Simulation summary

r²SCAN+SOC predicts that a neutral B vacancy in Sc2Ir5B2Si in P4/mbm (40-atom cell, from the pure elements) (remark: doubtful: it includes the strain energy of another functional's geometry) has a formation energy of 0.54 eV.

PBEsol predicts that a neutral La vacancy in CaLa2In9 in P4/mmm (24-atom cell, from the pure elements) (remark: doubtful) has a formation energy of 2.93 eV.